Simulation summary

## monoclinic ordered RuSe0.5S1.5 in No. 4, gallium on the ruthenium site (Ga_{Ru})
a hydrogen-like model (on r2SCAN's band mass) results
remark: a hydrogen-like estimate
donor ionization energy ΔE_D from the conduction band edge: 0.01 eV
depth of the defect's deepest level from the nearer band edge: 0.01 eV

## orthorhombic Y3AlO6 in No. 36, zinc interstitial defect (Zn_{i})
r2SCAN, against HSE06's band edges results
donor ionization energy ΔE_D from the conduction band edge: 1.96 eV
depth of the defect's deepest level from the nearer band edge: 2.13 eV

## tetragonal Ba3Lu2O6 in No. 139, sodium interstitial defect (Na_{i})
a hydrogen-like model (on r2SCAN's band mass) results
remark: a hydrogen-like estimate
donor ionization energy ΔE_D from the conduction band edge: 0.03 eV
depth of the defect's deepest level from the nearer band edge: 0.03 eV

## monoclinic lutetium orthotantalate in No. 13, lutetium self-interstitial (Lu_{i})
r2SCAN, against HSE06's band edges results
donor ionization energy ΔE_D from the conduction band edge: 0.96 eV
acceptor CTL w.r.t. VBM: 5.06 eV
depth of the defect's deepest level from the nearer band edge: 1.66 eV

## hexagonal strontium monoaluminate in No. 173, fluorine interstitial defect (F_{i})
r2SCAN, against HSE06's band edges results
donor ionization energy ΔE_D from the conduction band edge: 4.88 eV
depth of the defect's deepest level from the nearer band edge: 1.34 eV
acceptor CTL w.r.t. VBM: 1.34 eV

## monoclinic tetraboron carbide in No. 8, vanadium on the boron site
r2SCAN, against HSE06's band edges results
donor ionization energy ΔE_D from the conduction band edge: 1.96 eV
acceptor CTL w.r.t. VBM: 3.06 eV
depth of the defect's deepest level from the nearer band edge: 1.84 eV

## weberite-type La3TaO7 in No. 63, nickel interstitial defect (Ni_{i})
r2SCAN, against HSE06's band edges results
donor ionization energy ΔE_D from the conduction band edge: 1.33 eV
depth of the defect's deepest level from the nearer band edge: 1.65 eV

## MgBeSi2P4 in I-4, Bi on Si's site
r2SCAN, against HSE06's band edges results
donor ionization energy ΔE_D from the conduction band edge: 0.84 eV
acceptor CTL w.r.t. VBM: 1.73 eV
depth of the defect's deepest level from the nearer band edge: 0.84 eV
defect luminescence band maximum: 0.98 eV
classical carrier capture barrier ΔE_b: 1.53 eV

## tetragonal ordered Cd0.75Zn0.25Te in No. 121, silver interstitial defect (Ag_{i})
a hydrogen-like model (on r2SCAN's band mass) results
remark: a hydrogen-like estimate
donor ionization energy ΔE_D from the conduction band edge: 0.01 eV
depth of the defect's deepest level from the nearer band edge: 0.01 eV

## SiO2 in Pm-3m, V on Si's site
r2SCAN, against HSE06's band edges results
donor ionization energy ΔE_D from the conduction band edge: 4.51 eV
acceptor CTL w.r.t. VBM: 5.41 eV
depth of the defect's deepest level from the nearer band edge: 2.86 eV

## Ag2MgGeSe4 in I-4, Bi on Ge's site
r2SCAN+rVV10, against HSE06's band edges results
donor ionization energy ΔE_D from the conduction band edge: 1.17 eV
acceptor CTL w.r.t. VBM: 1.00 eV
depth of the defect's deepest level from the nearer band edge: 0.58 eV

## tetragonal BeCdGe2As4 in No. 82, fluorine interstitial defect (F_{i})
r2SCAN, against HSE06's band edges results
donor ionization energy ΔE_D from the conduction band edge: 0.75 eV
acceptor CTL w.r.t. VBM: 0.26 eV
depth of the defect's deepest level from the nearer band edge: 0.26 eV